Formula & Symmetry & Theory & Result \\
\hline
orthorhombic Au1 Cs1 O2 & #63 & DFT-HSE06 & theoretical minimum direct band gap 3.65 eV; theoretical band gap with SOC 3.36 eV; theoretical direct gap Eg,dir with spin-orbit coupling included 3.69 eV \\
cubic Ga3 La3 O12 Y2 & #230 & DFT-HSE06 & theoretical minimum direct band gap 4.79 eV; theoretical band gap with SOC 4.78 eV \\